Simulation summary

Q: What does HSE06 ΔSCF on r2SCAN+rVV10 geometries give for a C atom (in C3H9Si; bonded to 3 H and Si; one of 3 alike) of the adsorbed product of the step SiMe3(NMe2) → SiMe3* + NMe2* on bare (-111) surface of monoclinic ZrO2 (coverage 0.75 × 10¹⁴ cm⁻²) (remark: not checked against measurements; the product may have lower forms)?
A: The EB(C 1s) − EB(C 1s of C bonded to 3 H and one Si in SiMe3(NMe2) gas) is -0.30 eV.

Task: estimate the HSE06 ΔSCF on r2SCAN+rVV10 geometries result for a C atom (in CH3Al; bonded to 3 H and Al) of the adsorbed product of the step O-H* + O-AlMe2* → (O)2AlMe* + CH4 (earlier: AlMe3 monomer binds at O-H and loses Me as CH4) on a-InGaZnO4 functionalized with OH at 6.9 groups/nm² (coverage 0.86 × 10¹⁴ cm⁻²) (remark: not checked against measurements; one small patch, and a learned potential made the glass; the surface is metastable, as it has a lower form; the product may have lower forms).
Answer: ΔEB(C 1s) relative to gaseous Me3Al (reference C bound to 3 H and Al) -1.56 eV

Q: What does PBEsol ΔSCF on r2SCAN+rVV10 geometries give for a C atom (bonded to 2 H, N and C; one of 2 alike) of intact adsorbed SiMe3(NEt2) on bare Mo(110) (coverage 0.89 per nm²) (remark: not checked against measurements)?
A: The core-level C 1s binding-energy shift (relative to C bonded to 2 H, N and C in gaseous SiMe3(NEt2), after adding the adsorbate-free surface's work function) is -0.49 eV.

Q: What does PBEsol ΔSCF on r2SCAN+rVV10 geometries give for a C atom (bonded to 2 H, O and C; one of 4 alike) of intact adsorbed Si(OEt)4 on bare (0001) surface of α-Al2O3 (coverage 0.73 × 10¹⁴ cm⁻²) (remark: not checked against measurements)?
A: The core-level C 1s binding-energy shift (relative to C bonded to 2 H, O and C in gaseous Si(OEt)4) is 0.07 eV.

Task: estimate the r2SCAN ΔSCF on HSE06 geometries result for a C atom (bonded to 4 Si at 1.88 Å; 6.4 Å into the 4H-SiC from the interface at the Si face (0001) of 4H-SiC) in a stack of polar-face SiO2/4H-SiC interface model 3 (remark: atoms' shifts narrowly missed their lab check; one small model of the interface).
Answer: carbon 1s binding energy minus its average over the interior of the 4H-SiC -0.02 eV

Q: What does RPBE ΔSCF on r2SCAN+rVV10 geometries give for a C atom (in CH3; bonded to 3 H, and to 3 Co of the surface; one of 2 alike) of reacted AlMe3 (split into CH3Al (on Co) and 2 × CH3 (on Co)) on bare Co(0001) (coverage 1.19 per nm²) (remark: not checked against measurements; other products may be lower)?
A: The chemical shift of the carbon 1s binding energy relative to carbon bound to 3 H and Al in vapour-phase trimethylaluminium, after adding the work function that the surface has before adsorption is -0.70 eV.

Task: estimate the HSE06 ΔSCF on r2SCAN+rVV10 geometries result for a C atom (in C6H19AlN3; bonded to 3 H and N; C-N 1.45 Å; one of 4 alike) of reacted Al(NMe2)3 (turned into C6H19AlN3 (with H from the slab, on Si)) on H–Si(100)(2×1) with one Si–H bond per dimer atom (coverage 0.85 × 10¹⁴ cm⁻²) (remark: not checked against measurements; other products may be lower).
Answer: Eb(C 1s) − Eb(1s of C bonded to 3 H and N in gaseous Al(NMe2)3) -0.88 eV

Q: What does PBEsol ΔSCF on r2SCAN+rVV10 geometries give for a C atom (in C11H22HfN3; bonded to H and 2 C) of reacted HfCp(NMe2)3 (split into C11H22HfN3 (on Al and Ru) and H (on Ru)) on RuAl(110) (clean surface) (coverage 1.00 × 10¹⁴ cm⁻²) (remark: not checked against measurements; other products may be lower)?
A: The core-level C 1s binding-energy shift (relative to C bonded to H, 2 C and Hf in gaseous HfCp(NMe2)3, after adding the adsorbate-free surface's work function) is -1.30 eV.

Task: estimate the r2SCAN ΔSCF on r2SCAN+rVV10 geometries result for a C atom (bonded to 2 H, C and Ru) of intact adsorbed (2,4-dimethylpentadienyl)(ethylcyclopentadienyl)ruthenium on hydroxylated monoclinic HfO2(-111), with 2.3 terminal OH and 2.3 bridging OH per nm² (coverage 0.76 per nm²) (remark: not checked against measurements).
Answer: core-level C 1s binding-energy shift (relative to C bonded to 2 H, C and Ru in gaseous Ru(EtCp)(dmpd)) -0.13 eV, initial-state part of the C 1s shift (relative to C bonded to 2 H, C and Ru in gaseous Ru(EtCp)(dmpd)) 0.80 eV and final-state (screening) part of the C 1s shift (relative to C bonded to 2 H, C and Ru in gaseous Ru(EtCp)(dmpd)) -0.93 eV

Task: estimate the HSE06 ΔSCF on r2SCAN+rVV10 geometries result for a C atom (in C6H16NSi; bonded to 3 H and Si; one of 2 alike) of the adsorbed product of the step O-H* + SiMe3(NEt2) → O-SiMe2(NEt2)* + CH4 on amorphous SiO2 with 4.1 OH per nm² (coverage 0.69 per nm²) (remark: not checked against measurements; one small patch, and a learned potential made the glass; the surface is metastable, as it has a lower form; the product may have lower forms).
Answer: core-level C 1s binding-energy shift (relative to C bonded to 3 H and Si in gaseous SiMe3(NEt2)) 0.26 eV

Q: What does HSE06 ΔSCF on r2SCAN+rVV10 geometries give for a C atom (in CH3; bonded to 3 H, and to Si of the surface) of reacted AlMe3 (split into C2H6AlF (with F from the slab, with no bond to the surface) and CH3 (on Si)) on β-Si3N4(0001) with 6.0 F and 6.0 NH per nm² (coverage 0.67 × 10¹⁴ cm⁻²) (remark: not checked against measurements; other products may be lower)?
A: The ΔEB(C 1s) relative to gaseous Me3Al (reference C bound to 3 H and Al) is 0.39 eV.

Q: What does RPBE ΔSCF on r2SCAN+rVV10 geometries give for a C atom (bonded to 3 H and C; one of 3 alike) of intact adsorbed dicobalt hexacarbonyl tert-butylacetylene on Ir(111)-(2×2)-O (θ = 1/4, fcc sites) (coverage 0.98 × 10¹⁴ cm⁻²) (remark: not checked against measurements; at best metastable, as a reacted form is lower)?
A: The core-level C 1s binding-energy shift (relative to C bonded to 3 H and C in gaseous CCTBA, after adding the adsorbate-free surface's work function) is -1.01 eV.

Q: What does PBEsol ΔSCF on r2SCAN+rVV10 geometries give for a C atom (bonded to O, and to Ru of the surface) of intact adsorbed CO on clean Ru(0001) (coverage 0.99 × 10¹⁴ cm⁻²) (remark: not checked against measurements)?
A: The C 1s BE shift (after adding the work function of the surface without adsorbates, reference: C attached to O in CO vapor) is -5.58 eV.

Q: What does PBEsol ΔSCF on r2SCAN+rVV10 geometries give for a C atom (bonded to 2 H and 2 C; one of 2 alike) of intact adsorbed BuSH on TiN(100) (clean surface) (coverage 0.86 × 10¹⁴ cm⁻²) (remark: not checked against measurements; the hole is probably overscreened in this small cell)?
A: The core-level C 1s binding-energy shift (relative to C bonded to 2 H and 2 C in gaseous BuSH, 1.52 and 1.53 Å from its heavy neighbours, after adding the adsorbate-free surface's work function) is -1.47 eV.

Q: What does RPBE ΔSCF on r2SCAN+rVV10 geometries give for a C atom (bonded to 2 O, and to Ni of the surface) of intact adsorbed CO2 on NiAl(110) (clean surface) (coverage 1.08 × 10¹⁴ cm⁻²) (remark: not checked against measurements; at best metastable, as a reacted form is lower)?
A: The C 1s chemical shift from carbon bonded to 2 O in the free CO2 molecule, vacuum-referenced by adding the adsorbate-free surface's work function is -5.98 eV.

Q: What does r2SCAN ΔSCF give for a nearest-neighbor H_i–C_i pair in 4H-SiC (P6_3mc, No. 186) (4H polytype, charge -1, on the C site with 4 Si at 1.88 to 1.90 Å, atom: C with 1 C at 1.47 Å and 3 Si at 1.76 to 1.94 Å, bonded to the defect's own C) (remark: such values missed their lab check)?
A: The C 1s core-level shift relative to the same site in the perfect crystal is -1.48 eV, the C 1s XPS chemical shift vs. the mean of all carbon sites in the defect-free crystal is -1.50 eV, the initial-state C 1s binding-energy shift with respect to the corresponding site in the pristine crystal is -1.40 eV and the final-state contribution to the C 1s core-level shift relative to the same site in the perfect crystal is -0.08 eV.